formula, method, remark, reaction enthalpy at 298 K [kJ/mol], reaction entropy at 298 K and 1 bar [J/(mol K)]
the gas-phase reaction Ge(NiPr2)4 → GeH(NiPr2)3 + iPrN=CMe2, PBE0-D3(BJ), not checked against measurements, 12.9, 249